At the rev-vdW-DF2 level, the reaction SiI* → I* + Si* on Mo(110) precovered with 16.9 Si per nm² (1.12 nm² cell) (remark: this method missed its lab check on clean surfaces' barriers; the surface itself rearranges; the barrier may be too high, as the path starts above the reactants' lowest state; the saddle has no imaginary mode on a rigid slab) shows an activation barrier from the adsorbed reactant of 0.41 eV. At the PBEsol (partly with r2SCAN force constants) + T-matrix and Boltzmann transport level, Y on C's site in 3C-SiC (F-43m) (charge +3, Y relaxed off the site, no free-carrier scattering, 1e20 defects/cm³) (remark: the same calculation in r2SCAN missed its lab check on dopants that give free carriers; from a small supercell, whose images affect the defect strongly) shows a mean phonon-defect scattering rate from the mass change alone (2 THz) of 0.70 ns⁻¹, a mean phonon-defect scattering rate from the mass change alone (3 THz) of 5.2 ns⁻¹, a mean phonon-defect scattering rate from the mass change alone (4 THz) of 32 ns⁻¹, a mean phonon-defect scattering rate from the mass change alone (6 THz) of 290 ns⁻¹, a mean phonon-defect scattering rate from the mass change alone (8 THz) of 85 ns⁻¹ and a mean phonon-defect scattering rate from the mass change alone (12 THz) of 76 ns⁻¹. At the transition-state theory on r2SCAN+rVV10 level, tetrakis(dimethylamido)hafnium adsorbed on a full inhibitor layer of acetic acid (bound by AcOH + NH2* → C2H3O2* + NH3; 4.3 per nm²), less one molecule per cell, on a-Si<sub>3</sub>N<sub>4</sub> slab terminated by NH<sub>2</sub> (4.3 nm⁻²) and NH (4.3 nm⁻²) (simulation cell cross-section 1.16 nm²) (remark: not checked against measurements; one patch of a glass that a learned potential made; the slab has a lower form; with estimated vibrations) shows a Arrhenius activation energy of molecular desorption (250 °C) of 1.11 eV, a log10 of the prefactor of molecular desorption in s⁻¹ (250 °C) of 21.8, a log10 of the rate constant of molecular desorption in s⁻¹ (150 °C) of 8.6, a log10 of the rate constant of molecular desorption in s⁻¹ (250 °C) of 11.1 and a log10 of the rate constant of molecular desorption in s⁻¹ (350 °C) of 12.9. At the PBE0-D3(BJ) level, gaseous AlCl(OH)2 shows a dipole moment of 1.71 D, a HOMO energy of -9.29 eV, a computed HOMO-LUMO gap of 8.18 eV, a zero-point energy of 76.9 kJ/mol, a standard entropy at 298 K of 319 J/(mol K) and a harmonic wavenumber of the strongest infrared band of 648 cm-1. According to CCSD(T)//PBE0-D3(BJ), the gas-phase reaction ZnMe(nPr) → ZnMe + nPr (remark: the same calculation in ωB97M-V missed its lab check) has a bond dissociation enthalpy at 298 K of 301.9 kJ/mol. At the scalar-relativistic MP2 level, the As–Os pair (neutral atoms, isolated) (lowest-energy electronic solution found, vs. two non-interacting atoms) (remark: not checked against measurements; lacks spin-orbit coupling, which matters here) shows an interaction energy (1.6 Å apart) of 7.365 eV, an interaction energy (1.8 Å apart) of -0.094 eV and an interaction energy (2 Å apart) of -2.963 eV. At the r2SCAN on HSE06 geometries level, Au on Si's site next to interstitial C in diamond cubic Si (Fd-3m) (charge 0, spin 3/2, about Cs symmetry, nucleus: Si with 3 Si at 2.34 to 2.35 Å and 1 Au at 2.49 Å, 5.06 Å from the atom with the most spin, mean of 2 alike) (remark: a state with opposed spins is lower; the ground state is unsure) shows a net spin on the atom (in its Voronoi cell) of 0.254 electrons. At the LAK + Boltzmann transport with a constant relaxation time level, YIr2Si2 (I4/mmm) (r2SCAN structure) (remark: the same calculation in r2SCAN missed its lab check on Hall coefficients for a constant mean free path) shows an ordinary weak-field Hall coefficient at 295 K (negative if electron-like) (field along a) of 5.63 ×10⁻¹⁰ m³/C, an ordinary weak-field Hall coefficient at 295 K (negative if electron-like) (field along c) of 4.12 ×10⁻¹⁰ m³/C and an ordinary weak-field Hall coefficient at 295 K (negative if electron-like) (averaged over directions) of 5.13 ×10⁻¹⁰ m³/C.